DFT results

| Crystal | Symmetry | System | Functional | Remark | Result |
|---|---|---|---|---|---|
| monoclinic HfO$_{4}$Zr | Pc, no. 7 | complex formed by a Si-for-Hf substitution and a La-for-Hf substitution ($\mathrm{Si_{Hf}}$–$\mathrm{La_{Hf}}$), ordered arrangement of the alloy atoms | HSE06 hybrid DFT | some electrons of La_Hf–Si_Hf(-3) may be the host's own | defect magnetic moment μ in the q = -3 state 0 μB |
| ferroelectric orthorhombic HfO$_{2}$ | - | complex formed by a Sr-for-Hf substitution and a Sc-for-Hf substitution ($\mathrm{Sr_{Hf}}$–$\mathrm{Sc_{Hf}}$) | r2SCAN meta-GGA | - | pair binding energy (($\mathrm{Sc_{Hf}}$-$\mathrm{Sr_{Hf}}$) (q = 0) from $\mathrm{Sc_{Hf}}$ (q = 0) + $\mathrm{Sr_{Hf}}$ (q = 0), positive means attraction) 0.69 eV; pair binding energy (($\mathrm{Sc_{Hf}}$-$\mathrm{Sr_{Hf}}$) (q = -1) from $\mathrm{Sc_{Hf}}$ (q = -1) + $\mathrm{Sr_{Hf}}$ (q = 0), positive means attraction) 0.57 eV; pair binding energy (($\mathrm{Sc_{Hf}}$-$\mathrm{Sr_{Hf}}$) (q = -3) from $\mathrm{Sc_{Hf}}$ (q = -1) + $\mathrm{Sr_{Hf}}$ (q = -2), positive means attraction) -0.29 eV |
| monoclinic LaNb$_{3}$O$_{9}$(110) | C2/m, no. 12 | 2 O (out of NbO$_{2}$) termination above O, Nb (out of NbO$_{2}$), LaO, NbO$_{2}$, O, NbO$_{2}$, LaO, NbO$_{2}$, O, NbO$_{2}$ and O, from the bulk band edges | r2SCAN meta-GGA | - | E$_{vac}$ − E$_{CBM}$ 4.63 eV |
| TiSnO4 | Cmmm | O vacancy, site 4j at 0 0.19 0.5 | HSE06 hybrid DFT | further charges may be stable; By its imaginary polar vibration the perfect crystal would distort at 0 K, and these numbers are for the undistorted form | (0/2+) defect level above the top of the valence band 2.82 eV; (0/2+) defect level below the bottom of the conduction band 0.59 eV |
| monoclinic C$_{2}$Ti$_{2}$V(001) | C2/m, no. 12 | V termination above TiC | r2SCAN meta-GGA | - | perpendicular relaxation of the outermost vanadium atoms away from the slab's central plane -0.09 Å |
| orthorhombic HfS$_{3}$ | Cmcm, no. 63 | As-for-S substitution ($\mathrm{As_{S}}$), Wyckoff position 8g (0.2, 0.91, 0.25) | HSE06 hybrid DFT | - | (2+/3+) defect level above the top of the valence band 0.15 eV; (2+/3+) defect level below the bottom of the conduction band 1.64 eV; (+/2+) defect level above the top of the valence band 0.35 eV; (+/2+) defect level below the bottom of the conduction band 1.44 eV; (0/+) defect level above the top of the valence band 0.88 eV; (0/+) defect level below the bottom of the conduction band 0.91 eV |
| diamond-cubic Ge | - | Cl interstitial ($\mathrm{Cl_{i}}$) | DD-RSH-CAM | - | (0/+) defect level above the top of the valence band 0.69 eV; (0/+) defect level below the bottom of the conduction band 0.00 eV |
| orthorhombic CuP$_{2}$Se | Pbca, no. 61 | H interstitial ($\mathrm{H_{i}}$) | HSE06 hybrid DFT | - | (-/+) defect level above the top of the valence band 0.68 eV; (-/+) defect level below the bottom of the conduction band 0.78 eV |